First-principles data

According to the study of a defect (r2SCAN, against HSE06's band edges, with one trapped carrier's self-interaction removed), an As dopant on a Se site (AsSe) in Cu₂MgSSe₃Si (Cm, No. 8) has a defect's formation energy in mid-gap, under the growth that favours it of 0.80 eV. At the the study of a defect (r2SCAN, against HSE06's band edges) level, the S interstitial (Sᵢ) in MgN₄Ta₂ (Cmcm, No. 63) shows a defect's formation energy in mid-gap, under the growth that favours it of 1.19 eV and an interstitial's formation energy in mid-gap, from its element of -0.32 eV. At the the study of a defect (r2SCAN, against HSE06's band edges) level, the P interstitial (Pᵢ) in ordered In₀.₇₅Ga₁.₂₅O₃ (Ia3̄d, No. 230) shows a defect's formation energy in mid-gap, under the growth that favours it of -1.75 eV and an interstitial's formation energy in mid-gap, from its element of -3.08 eV. According to the study of a defect (r2SCAN, against HSE06's band edges), the C interstitial (Cᵢ) in ordered In₀.₅Al₀.₅N (Pmc2₁, No. 26) has a defect's formation energy in mid-gap, under the growth that favours it of 3.04 eV and an interstitial's formation energy in mid-gap, from its element of 3.04 eV. According to the study of a defect (r2SCAN, against HSE06's band edges, with one trapped carrier's self-interaction removed), a Rb dopant on a Sr site (RbSr) in O₃Sr (Aea2, No. 41) has a defect's formation energy in mid-gap, under the growth that favours it of -0.17 eV. According to the study of a defect (r2SCAN, against HSE06's band edges), interstitial Li in SrAl2O4 (P21) has a defect's formation energy in mid-gap, under the growth that favours it of -1.23 eV and an interstitial's formation energy in mid-gap, from its element of -1.80 eV. At the the study of a defect (r2SCAN+rVV10, against HSE06's band edges) level, the Pd interstitial (Pdᵢ) in ordered In₀.₈₇₅Al₀.₁₂₅As (F4̄3m, No. 216) shows a defect's formation energy in mid-gap, under the growth that favours it of 1.60 eV and an interstitial's formation energy in mid-gap, from its element of 0.82 eV. At the the study of a defect (r2SCAN, against HSE06's band edges) level, a Rh dopant on a vanadium site (Rh(V)) in O₉V₂Zn₄ (P2₁, No. 4) shows a defect's formation energy in mid-gap, under the growth that favours it of 2.25 eV. According to the study of a defect (r2SCAN, against HSE06's band edges, with one trapped carrier's self-interaction removed), Sc on Sn's site in ilmenite-type MgSnO3 (R-3) has a defect's formation energy in mid-gap, under the growth that favours it of 1.15 eV. At the the study of a defect (r2SCAN+rVV10, against HSE06's band edges, with one trapped carrier's self-interaction removed) level, Mo on Se's site in Au2(SeO3)2(SeO4) (Cmc21) shows a defect's formation energy in mid-gap, under the growth that favours it of 0.53 eV. At the the study of a defect (r2SCAN, against HSE06's band edges) level, Co on Al's site in BaAlBO4 (Cm) shows a defect's formation energy in mid-gap, under the growth that favours it of 0.86 eV. At the the study of a defect (r2SCAN, against HSE06's band edges) level, a vanadium dopant on a Sn site in As₄Be₂GeSn (I4̄, No. 82) shows a defect's formation energy in mid-gap, under the growth that favours it of 0.99 eV and a defect's formation energy in mid-gap on its cheapest site, under the growth that favours it of 0.99 eV. At the the study of a defect (r2SCAN+rVV10, against HSE06's band edges) level, the H interstitial (Hᵢ) in Pb₂Se₅ (P1, No. 1) shows a defect's formation energy in mid-gap, under the growth that favours it of 0.65 eV. According to the study of a defect (r2SCAN, against HSE06's band edges), interstitial H in PdSe (P42/mbc) has a defect's formation energy in mid-gap, under the growth that favours it of 0.46 eV. At the the study of a defect (r2SCAN+rVV10, against HSE06's band edges, with one trapped carrier's self-interaction removed) level, the N interstitial (Nᵢ) in BeMgTe₂ (I4̄2d, No. 122) shows a defect's formation energy in mid-gap, under the growth that favours it of 3.81 eV and an interstitial's formation energy in mid-gap, from its element of 1.91 eV. At the the study of a defect (r2SCAN, against HSE06's band edges) level, the N interstitial (Nᵢ) in La₂O₅Sr₂ (Cmce, No. 64) shows a defect's formation energy in mid-gap, under the growth that favours it of 3.71 eV and an interstitial's formation energy in mid-gap, from its element of 2.68 eV. According to the study of a defect (r2SCAN, against HSE06's band edges), the P interstitial (Pᵢ) in BiLuO₄ (P4/nbm, No. 125) has a defect's formation energy in mid-gap, under the growth that favours it of 0.55 eV and an interstitial's formation energy in mid-gap, from its element of -8.91 eV. At the the study of a defect (r2SCAN, against HSE06's band edges) level, interstitial Zn in Sc2Se2S (C2/m) shows a defect's formation energy in mid-gap, under the growth that favours it of -0.08 eV and an interstitial's formation energy in mid-gap, from its element of -0.24 eV. According to the study of a defect (r2SCAN, against HSE06's band edges), a Co dopant on a Bi site (CoBi) in BiLaO₃ (R3c, No. 161) has a defect's formation energy in mid-gap, under the growth that favours it of 1.46 eV. According to the study of a defect (r2SCAN, against HSE06's band edges), interstitial N in Cu2SiTe2Se (Cmc21) has a defect's formation energy in mid-gap, under the growth that favours it of 2.67 eV and an interstitial's formation energy in mid-gap, from its element of 0.65 eV. According to the study of a defect (r2SCAN+rVV10, against HSE06's band edges), the Cl interstitial (Clᵢ) in AsInSi (Imm2, No. 44) has a defect's formation energy in mid-gap, under the growth that favours it of 2.22 eV and an interstitial's formation energy in mid-gap, from its element of 0.34 eV. At the the study of a defect (r2SCAN, against HSE06's band edges) level, the Cu interstitial (Cuᵢ) in Nb₈O₁₄Sr (Pbam, No. 55) shows a defect's formation energy in mid-gap, under the growth that favours it of 2.11 eV and an interstitial's formation energy in mid-gap, from its element of 2.11 eV. At the the study of a defect (r2SCAN+rVV10, against HSE06's band edges) level, the Cu interstitial (Cuᵢ) in Bi₁₀Ca₂O₁₇ (P1, No. 1) shows a defect's formation energy in mid-gap, under the growth that favours it of 0.68 eV and a mid-gap cost of interstitial Cu from its element of 0.68 eV. According to the study of a defect (r2SCAN+rVV10, against HSE06's band edges), the Li interstitial (Liᵢ) in beta-GaS has a defect's formation energy in mid-gap, under the growth that favours it of 0.46 eV and an interstitial's formation energy in mid-gap, from its element of -1.20 eV. At the the study of a defect (r2SCAN, against HSE06's band edges) level, the S interstitial (Sᵢ) in chalcopyrite BeP₂Sn shows a defect's formation energy in mid-gap, under the growth that favours it of 3.51 eV and an interstitial's formation energy in mid-gap, from its element of 2.06 eV. According to the study of a defect (r2SCAN+rVV10, against HSE06's band edges), a Tl dopant on a Ge site (TlGe) in As₂GeSe₄ (R3̄m, No. 166) has a defect's formation energy in mid-gap, under the growth that favours it of 0.07 eV and a defect's formation energy in mid-gap on its cheapest site, under the growth that favours it of 0.07 eV. According to the study of a defect (r2SCAN, against HSE06's band edges), interstitial Cu in Be2Sn2AsP3 (C2) has a defect's formation energy in mid-gap, under the growth that favours it of 1.55 eV and an interstitial's formation energy in mid-gap, from its element of 1.55 eV. According to the study of a defect (r2SCAN+rVV10, against HSE06's band edges), a Fe dopant on a Ga site (FeGa) in Ga₄Sb₂SeSn (I4̄2m, No. 121) has a defect's formation energy in mid-gap, under the growth that favours it of 2.05 eV. According to the study of a defect (r2SCAN+rVV10, against HSE06's band edges), a P dopant on a S site (PS) in Ag₂CdSSe₃Si (Cm, No. 8) has a defect's formation energy in mid-gap, under the growth that favours it of 0.71 eV and a defect's formation energy in mid-gap on its cheapest site, under the growth that favours it of 0.71 eV. According to the study of a defect (r2SCAN, against HSE06's band edges, with one trapped carrier's self-interaction removed), a Li dopant on a Mg site (LiMg) in B3 MgS has a defect's formation energy in mid-gap, under the growth that favours it of 0.36 eV. At the the study of a defect (r2SCAN, against HSE06's band edges, with one trapped carrier's self-interaction removed) level, a N dopant on an O site (NO) in La₃O₁₂Sb₅ (I4̄3m, No. 217) shows a defect's formation energy in mid-gap, under the growth that favours it of 2.46 eV. At the the study of a defect (r2SCAN, against HSE06's band edges) level, N on Se's site in Zn8Se7S (F-43m) shows a defect's formation energy in mid-gap, under the growth that favours it of 1.59 eV and a defect's formation energy in mid-gap on its cheapest site, under the growth that favours it of 1.59 eV.